First-principles data

Al-terminated θ-CuAl2(110) / 7 atomic planes of N-terminated rock-salt TaN(111) / Al-terminated θ-CuAl2(110) junction, listed from the bottom up, matched at 3:7:3 surface cells, strained by up to 2.1%, each crystal's close-packed rows turned from the last one's by 17° then 17°
functional: r²SCAN
remark: an idealized interface; a layer is distorted or partly rebuilt
min. Cu-N interatomic distance, CuAl2/TaN (bottom interface): 3.06 Å
min. Cu-Ta interatomic distance, CuAl2/TaN (bottom interface): 2.50 Å